Computed values

r2SCAN+rVV10 with HSE06 band edges run on PbI2(0001) [P63mc]/MoS2(0001) [R3m] finished: hole barrier from the film into the substrate = -0.833 eV, electron barrier from the substrate into the film = -0.0454 eV
r2SCAN+rVV10 run on Fm-3m Pt(100) on Imma Zn2SnO4(001) [spinel (100)] (remark: this method failed a lab check: work of separation) finished: work of interfacial separation = 1.92 J/m²
r2SCAN+rVV10 run on PbCl2(100) [Pnma]/Te2SO7(010) [Pmn21] interface finished: work of interfacial separation = 0.313 J/m², shortest interfacial contact distance = 2.59 Å, interface dipole Δ = 0.495 eV
r2SCAN+rVV10 run on Os(0001) [P63/mmc]/BAs(110) [F-43m] interface (remark: this method failed a lab check: work of separation) finished: work of interfacial separation = 3.06 J/m²